First-principles data

Within r2SCANh, Mg13BeSn13SiP28 (C2, No. 5) is found to have an atomic volume of 24 Å3/atom.
Ti2GaSnC (R3m, No. 160) was studied in r2SCAN meta-GGA, where its atomic volume equals 16 Å3/atom.